Simulation summary

Q: What does HSE06 give for LuScNb2Si2 [Pmma] (remark: doubtful: it includes the strain energy of another functional's geometry)?
A: The total energy with respect to the P4mm-ordered phase is 1.405 meV/atom.